Compound, Space group, Method, Formation energy per atom [eV per atom]
PrIrGe, "Pnma, no. 62", r²SCAN, -0.9
SrPt4Si4, "I422, no. 97", r²SCAN, -0.9
Ti2Ni2Ga, Immm, r²SCAN, -0.4
Rb2TlZrOF5, "I4mm, no. 107", r²SCAN, -3.1
FrAg3S2, P-3m1, r2SCAN+rVV10, -0.5
Ca2LaRh, Cmcm, r²SCAN, -0.4
KNa4Cu3Cl12, "Im-3, no. 204", r²SCAN, -1.4
La2Ru2Si, "C2/c, no. 15", r²SCAN, -0.5
Hf6NiSi2, P-62m, r²SCAN, -0.6
BaSrZnSe3, "Pnma, no. 62", r2SCAN+rVV10, -1.9
Rb2OsI2Br4, "Fmmm, no. 69", r2SCAN+rVV10, -1.0
Y2NbRuSi2, "P-4m2, no. 115", r²SCAN, -0.7